Relaxed structures from a DFT study of Si on C's site near the interface of SiO2 on the polar faces of 4H-SiC (model 3)

They can include metastable forms and reference structures, such as a clean host or a free molecule. Learned potentials proposed many of the starting structures, and made any amorphous part.

A periodic cell (C181H16O124Si239, charge +1, net moment 1 μB), relaxed in HSE06:
560
Lattice="10.6704 11.089 0 -11.524 11.089 0 -0.2774 0.1456 26.3739" pbc="T T T"
C 3.3 7.449 0.541
C 4.122 4.479 0.604
C 3.7 15.594 0.595
C 2.844 18.583 0.588
C -0.968 3.009 0.739
C 1.154 5.213 0.749
C 0.334 8.161 0.749
C 5.511 9.634 0.677
C -5.593 9.651 0.674
C -0.385 11.145 0.72
C -3.485 11.877 0.667
C 7.604 11.872 0.68
C -6.493 12.609 0.71
C 4.606 12.615 0.696
C 1.533 13.286 0.704
C -1.392 14.102 0.732
C -4.391 14.844 0.686
C 6.713 14.854 0.676
C 0.73 16.315 0.743
C 0.037 0.055 0.756
C 1.958 2.18 0.758
C -1.802 5.963 0.797
C -4.789 6.712 0.753
C 6.32 6.696 0.763
C -2.603 8.971 0.787
C 8.516 8.976 0.814
C -8.689 10.414 0.838
C 2.42 10.41 0.797
C -2.223 17.053 0.79
C -0.093 19.263 0.797
Si -7.808 13.83 1.244
Si 3.291 13.85 1.214
Si 0.726 3.492 1.344
Si -2.248 4.239 1.326
Si 2.872 5.722 1.251
Si -3.075 7.2 1.339
Si -6.089 7.946 1.294
Si 5.021 7.925 1.288
Si 2.057 8.63 1.277
Si -0.886 9.436 1.337
Si -6.914 10.883 1.286
Si 4.193 10.881 1.267
Si -1.748 12.353 1.27
Si 9.343 12.35 1.28
Si -4.784 13.109 1.313
Si 6.313 13.117 1.308
Si 0.303 14.593 1.327
Si -2.676 15.329 1.321
Si -5.676 16.06 1.305
Si 5.422 16.073 1.295
Si 2.441 16.837 1.259
Si -3.49 18.288 1.345
Si -0.105 6.451 1.36
Si -3.926 10.182 1.357
Si 7.178 10.177 1.366
Si -0.53 17.547 1.368
Si 1.6 19.751 1.379
Si -1.294 20.535 1.41
Si -9.901 11.632 1.628
Si 1.213 11.655 1.568
C 3.297 13.858 3.149
C 0.747 3.495 3.236
C -2.244 4.235 3.22
C 2.894 5.713 3.168
C -3.089 7.212 3.224
C -6.091 7.943 3.193
C 5.021 7.927 3.189
C 2.089 8.616 3.153
C -0.948 9.407 3.214
C -3.933 10.158 3.232
C 7.168 10.158 3.239
C -6.931 10.884 3.2
C 4.17 10.885 3.193
C -1.787 12.359 3.203
C 9.301 12.363 3.204
C -4.792 13.103 3.203
C 6.3 13.111 3.198
C -7.798 13.841 3.169
C 0.325 14.59 3.222
C -2.666 15.322 3.216
C -5.662 16.06 3.195
C 5.43 16.072 3.186
C 2.459 16.824 3.173
C -3.501 18.299 3.23
C -0.096 6.458 3.252
C -0.522 17.549 3.251
C 1.611 19.757 3.264
C -1.347 20.515 3.287
C -9.911 11.631 3.418
C 1.203 11.655 3.357
Si 0.802 9.849 3.652
Si 2.462 3.987 3.823
Si -3.527 5.471 3.833
Si 4.591 6.204 3.822
Si 1.623 6.926 3.835
Si -4.381 8.43 3.842
Si 6.733 8.426 3.839
Si 3.758 9.156 3.823
Si -5.227 11.382 3.844
Si 5.879 11.386 3.841
Si -3.081 13.594 3.836
Si 8.012 13.596 3.836
Si -6.085 14.336 3.819
Si 5.012 14.351 3.81
Si 2.035 15.098 3.82
Si -3.944 16.559 3.834
Si 4.156 17.307 3.825
Si 0.308 1.789 3.909
Si -0.533 4.731 3.859
Si -1.384 7.688 3.865
Si -7.357 9.167 3.861
Si -2.22 10.644 3.857
Si 8.88 10.651 3.872
Si -8.181 12.131 3.888
Si 2.927 12.15 3.869
Si -0.108 12.887 3.894
Si -0.957 15.829 3.856
Si 1.184 18.035 3.869
Si -1.794 18.786 3.878
Si 0.339 20.974 3.948
C 2.465 3.975 5.728
C -3.536 5.458 5.729
C 4.593 6.208 5.724
C 1.624 6.895 5.743
C -4.389 8.424 5.74
C 6.742 8.425 5.735
C 3.788 9.163 5.734
C -5.245 11.386 5.738
C 5.878 11.383 5.736
C -3.085 13.599 5.735
C 8.011 13.599 5.734
C -6.08 14.339 5.719
C 5.032 14.363 5.712
C 2.039 15.105 5.728
C -3.944 16.562 5.731
C 4.158 17.309 5.725
C 0.317 1.785 5.787
C -0.526 4.733 5.753
C -1.438 7.636 5.763
C -7.364 9.173 5.756
Si 0.738 9.929 5.826
C 8.869 10.649 5.763
C -2.285 10.654 5.76
C -8.202 12.128 5.772
C 2.96 12.2 5.762
C -0.117 12.943 5.782
C -0.958 15.854 5.751
C 1.184 18.046 5.762
C -1.801 18.792 5.768
C 0.331 20.991 5.82
Si -4.8 13.107 6.349
Si 6.299 13.116 6.346
Si -5.648 16.061 6.348
Si 5.435 16.076 6.348
Si 0.755 3.505 6.385
Si -2.239 4.238 6.355
Si 2.911 5.666 6.374
Si -0.109 6.451 6.389
Si -3.134 7.164 6.369
Si -6.095 7.936 6.372
Si 5.065 7.912 6.369
Si -3.988 10.15 6.374
Si 7.163 10.15 6.368
Si -6.939 10.891 6.385
Si 4.182 10.909 6.381
Si -9.918 11.641 6.406
Si -1.81 12.375 6.387
Si 9.285 12.373 6.383
Si -7.777 13.846 6.37
Si 3.349 13.911 6.369
Si 0.327 14.655 6.388
Si -2.657 15.333 6.355
Si 2.461 16.823 6.375
Si -0.522 17.569 6.389
Si -3.502 18.284 6.367
Si 1.61 19.761 6.411
Si -1.381 20.508 6.413
Si 2.266 8.446 6.497
Si -1.209 9.317 6.527
Si 1.27 11.907 6.512
C -2.228 4.249 8.235
C -4.803 13.105 8.23
C 6.292 13.109 8.227
C -7.79 13.858 8.248
C -2.65 15.338 8.236
C -5.66 16.072 8.232
C 5.433 16.077 8.234
C -3.508 18.292 8.248
C 0.761 3.513 8.271
C 2.885 5.719 8.263
C -0.092 6.475 8.275
C -3.096 7.2 8.256
C -6.093 7.934 8.261
C 5.013 7.931 8.256
C 2.043 8.668 8.33
C -3.952 10.138 8.263
C 7.156 10.14 8.254
C -6.941 10.892 8.264
C 4.162 10.894 8.259
C -9.923 11.645 8.297
C -1.807 12.369 8.258
C 9.287 12.37 8.256
C 3.309 13.875 8.254
C 0.337 14.618 8.279
C 2.455 16.82 8.267
C -0.518 17.572 8.278
C 1.605 19.767 8.299
C -1.381 20.512 8.301
C -1.003 9.406 8.38
C 1.19 11.696 8.371
Si -3.944 3.755 8.833
Si -4.365 14.839 8.833
Si 2.039 2.281 8.92
Si -0.953 3.003 8.873
Si 4.158 4.479 8.891
Si 1.178 5.234 8.915
Si -1.807 5.977 8.883
Si -4.799 6.71 8.874
Si -5.665 9.658 8.89
Si 5.449 9.66 8.884
Si -8.645 10.404 8.919
Si 2.467 10.421 8.93
Si 10.559 11.149 8.931
Si -0.543 11.156 8.949
Si -3.519 11.869 8.865
Si 7.58 11.873 8.859
Si -6.521 12.622 8.872
Si 4.577 12.635 8.873
Si -1.375 14.097 8.877
Si 3.727 15.589 8.895
Si 0.753 16.343 8.919
Si -2.221 17.07 8.881
Si -5.206 17.796 8.869
Si 2.875 18.532 8.926
Si -0.1 19.291 8.948
Si -3.08 20.005 8.92
Si 3.332 7.412 8.955
Si 0.311 8.184 8.963
Si -2.696 8.904 8.974
Si 1.623 13.415 8.97
C -0.951 2.994 10.748
C -3.939 3.757 10.693
C -4.785 6.716 10.747
C -3.522 11.857 10.734
C 7.573 11.86 10.728
C -4.362 14.844 10.693
C -5.206 17.805 10.741
C -0.119 0.069 10.838
C 4.143 4.489 10.778
C 1.174 5.245 10.809
C -1.782 5.987 10.765
C 3.301 7.43 10.844
C -5.662 9.652 10.77
C 5.439 9.651 10.765
C -8.647 10.409 10.809
C 2.454 10.409 10.816
C -6.533 12.624 10.752
C 4.562 12.628 10.754
C -9.481 13.38 10.824
C -1.374 14.083 10.754
C 3.716 15.584 10.784
C 0.747 16.34 10.815
C -2.206 17.075 10.762
C 2.867 18.526 10.832
C -3.071 19.995 10.83
C 0.334 8.212 10.872
C -2.662 8.899 10.866
C -0.544 11.158 10.851
C 1.622 13.4 10.859
C -0.094 19.304 10.865
Si -2.22 4.248 11.305
Si -5.226 4.988 11.306
Si -4.805 13.111 11.277
Si 6.293 13.113 11.277
Si -2.644 15.339 11.307
Si -5.65 16.075 11.3
Si 0.735 3.517 11.409
Si -6.079 7.921 11.392
Si 5.029 7.921 11.394
Si -3.956 10.142 11.399
Si 7.153 10.141 11.383
Si -6.933 10.894 11.39
Si 4.172 10.896 11.395
Si -9.922 11.652 11.436
Si 1.178 11.659 11.447
Si -1.862 12.387 11.433
Si 9.236 12.385 11.424
Si 0.307 14.62 11.425
Si -3.5 18.249 11.434
Si 2.869 5.697 11.482
Si -0.09 6.479 11.468
Si -3.083 7.153 11.451
Si -9.051 8.702 11.493
Si 2.047 8.701 11.501
Si -0.957 9.44 11.526
Si -7.765 13.868 11.469
Si 3.338 13.879 11.485
Si 2.442 16.798 11.48
Si -0.516 17.575 11.466
Si -1.378 20.531 11.514
C -2.192 4.261 13.124
C -5.243 4.993 13.117
C -4.812 13.092 13.084
C 6.286 13.092 13.084
C -2.618 15.351 13.126
C -5.671 16.083 13.111
C 0.706 3.527 13.285
C -6.072 7.887 13.261
C 5.027 7.886 13.261
C -3.965 10.117 13.265
C 7.139 10.115 13.254
C -6.912 10.89 13.27
C 4.191 10.891 13.274
C -9.922 11.687 13.315
C 1.177 11.689 13.324
C 9.179 12.398 13.346
C 0.276 14.622 13.299
C 2.861 5.682 13.433
C -0.064 6.495 13.382
C -3.074 7.107 13.369
C -9.018 8.732 13.425
C 2.08 8.731 13.429
C -1.918 12.4 13.353
C -7.731 13.878 13.443
C 2.435 16.774 13.435
C -0.492 17.587 13.382
C -3.498 18.201 13.355
C -0.947 9.468 13.479
C 3.371 13.88 13.456
C -1.372 20.558 13.47
Si 0.235 1.804 13.834
Si -2.817 2.662 13.848
Si -4.361 8.357 13.842
Si 6.741 8.357 13.836
Si -5.207 11.43 13.768
Si 5.9 11.43 13.769
Si -0.193 12.897 13.843
Si -0.588 4.767 13.884
Si -3.563 5.267 13.876
Si 4.631 6.143 13.859
Si -8.168 12.121 13.913
Si 2.933 12.121 13.921
Si -3.247 13.753 13.85
Si -5.878 14.397 13.877
Si 5.224 14.397 13.884
Si -1.017 15.862 13.893
Si -3.991 16.36 13.869
Si 4.204 17.235 13.859
Si 2.384 3.918 14.036
Si 1.648 7.004 14.036
Si -1.386 7.689 14.016
Si -7.243 9.168 13.959
Si 3.857 9.169 13.962
Si -2.327 10.671 13.998
Si 8.776 10.668 13.99
Si 1.96 15.013 14.042
Si 1.221 18.097 14.035
Si -1.813 18.783 14.009
Si -10.293 10.004 14.063
Si 0.803 10.004 14.069
C -3.933 3.733 15.092
C -4.366 14.828 15.089
O 0.084 1.877 15.443
O -5.087 11.654 15.379
O 6.034 11.654 15.382
O -0.895 4.84 15.511
O -6.242 5.944 15.466
O 4.854 5.935 15.466
H -1.4 7.66 15.497
O -4.391 8.255 15.464
O 6.71 8.252 15.458
O -8.109 11.941 15.533
O 2.993 11.934 15.54
O -0.342 12.97 15.452
O -1.328 15.935 15.521
H -1.835 18.756 15.49
O -6.866 9.147 15.586
O 4.236 9.145 15.588
O -2.649 10.688 15.628
O 8.46 10.678 15.621
O 2.043 3.64 15.663
O 1.77 7.207 15.669
O -10.088 10.257 15.704
O 1.007 10.257 15.71
O 1.62 14.733 15.67
O 1.341 18.302 15.669
H -3.929 3.726 16.177
H -4.363 14.821 16.173
Si -3.999 11.11 16.442
Si 7.117 11.101 16.446
Si 1.006 2.655 16.511
Si -5.547 8.747 16.485
Si 5.557 8.742 16.482
Si 0.582 13.75 16.516
Si -9.132 11.267 16.588
Si 1.963 11.267 16.593
Si -0.588 4.893 17.097
Si 4.712 6.044 17.063
Si -1.012 15.986 17.105
Si 4.281 17.139 17.061
Si 1.862 6.764 17.225
Si 1.436 17.86 17.223
O 6.304 9.948 17.263
O -4.801 9.954 17.266
O -9.828 12.545 17.325
O 1.272 12.549 17.328
O -3.637 12.307 17.44
O -0.003 3.438 17.5
O 0.59 5.877 17.489
O 3.177 5.884 17.478
O -5.884 7.533 17.495
O 5.219 7.528 17.49
O 7.499 12.275 17.465
O -0.423 14.533 17.507
O 0.162 16.976 17.491
O 2.747 16.974 17.474
O -8.378 10.542 17.802
O 2.703 10.542 17.814
O -6.018 15.945 17.79
O 5.073 15.946 17.779
O -1.773 5.506 18.019
O -2.189 16.587 18.044
O 1.823 7.856 18.414
O 1.406 18.949 18.415
Si -3.924 12.755 18.941
Si 7.182 12.753 18.953
O -4.472 14.272 19.008
O 6.601 14.257 18.975
Si -5.784 15.197 19.201
Si 5.294 15.182 19.182
Si -1.473 6.277 19.441
O -0.588 7.652 19.427
Si -8.498 10.534 19.416
Si 2.569 10.542 19.427
O -1 18.749 19.426
Si -1.893 17.381 19.454
O -7.038 14.274 19.638
O 4.037 14.258 19.609
Si 0.911 8.219 19.716
O -5.002 11.779 19.666
O 6.115 11.767 19.683
O -2.521 12.648 19.739
Si 0.497 19.318 19.717
O -9.92 9.837 19.836
O 1.154 9.828 19.84
O 8.569 12.715 19.785
O -7.246 9.615 19.902
O 3.826 9.637 19.918
O -2.921 6.683 20.008
O -3.345 17.817 19.985
O -8.432 12.028 20.05
O 2.62 12.038 20.062
O -5.11 5.206 20.316
O -0.682 5.179 20.348
O -5.516 16.325 20.322
O -1.131 16.302 20.405
O -5.218 7.852 20.533
O 5.877 7.89 20.481
Si 3.414 13.277 20.748
Si -4.323 6.533 20.784
Si -7.66 13.269 20.757
Si -4.744 17.673 20.761
Si -6.31 8.938 21.033
Si 4.778 8.946 21.024
O 1.37 7.616 21.16
O 0.943 18.722 21.167
Si -5.233 11.694 21.278
Si 5.852 11.697 21.29
Si -2.44 12.717 21.343
Si 8.617 12.804 21.391
O -5.496 10.164 21.729
O 5.581 10.167 21.744
O -6.48 12.635 21.668
O 4.595 12.635 21.653
O 2.502 14.161 21.739
O -1.698 3.215 21.83
Si -0.737 4.506 21.812
O -8.596 14.123 21.75
O -2 14.188 21.773
Si -1.161 15.552 21.831
O -3.901 12.324 21.948
O 3.825 8.119 22.023
O -1.409 11.646 21.959
O 9.693 11.785 22.02
O 7.169 12.341 21.977
O 2.804 5.679 22.067
O -7.285 8.165 22.052
O 2.392 16.814 22.097
Si 2.488 7.256 22.272
O -4.404 17.516 22.338
Si 2.051 18.387 22.297
O 0.698 4.133 22.418
O -3.983 6.32 22.358
O 0.29 15.276 22.453
Si 2.297 4.241 22.606
Si 1.891 15.367 22.616
O -1.421 5.594 22.774
O -1.953 16.498 22.847
O -2.305 9.55 23.25
O 8.747 9.675 23.277
Si -2.836 5.949 23.421
Si -1.591 10.994 23.415
Si -3.303 17.097 23.43
Si 9.499 11.097 23.458
O 2.064 7.551 23.846
O 1.592 18.706 23.858
O -0.122 11.027 24.089
O -11.227 11.058 24.126
O 2.691 4.181 24.194
O 2.315 15.29 24.195
O -2.787 18.384 24.244
O -2.523 7.222 24.345
Si -3.058 8.713 24.408
O -2.511 11.831 24.433
Si -3.422 19.828 24.424
O -3.253 4.807 24.46
O -4.666 8.683 24.489
O 8.598 11.957 24.482
O -3.918 16.133 24.543
O 6.501 8.582 24.558
O -6.286 15.062 24.643
O 4.888 15.297 24.605
O 4.135 6.338 24.735
O -7.153 9.146 24.698
O 4.009 9.055 24.675
O 5.99 11.056 24.671
O -5.178 11.17 24.691
O 6.617 13.475 24.689
O -4.231 13.572 24.666
O 3.649 17.527 24.765
Si 3.228 7.667 25.015
Si -7.934 7.758 25.05
Si 3.916 4.764 25.1
Si 3.506 15.943 25.099
Si 5.418 9.634 25.198
Si -5.728 9.718 25.188
Si -3.916 12.092 25.181
Si 7.157 12.067 25.201
Si -4.78 14.961 25.209
Si 6.343 14.955 25.192
Si 0.397 11.502 25.529
Si -10.702 11.491 25.577
O 1.367 1.97 25.734
O 0.924 13.08 25.68
O -2.569 9.4 25.778
O 8.576 9.411 25.809
O -9.359 10.556 25.806
O 1.758 10.589 25.764
H -1.21 3.18 26.015
H 0.819 5.347 26.025
H 6.069 6.833 26.044
H -5.053 6.864 26.033
H 0.035 8.288 26.026
H -6.765 12.739 25.986
H 4.345 12.741 25.972
H -1.641 14.269 26.008
H 0.397 16.457 26.019
H -2.051 6.122 26.082
H -2.469 17.219 26.075
H -0.371 19.423 26.074
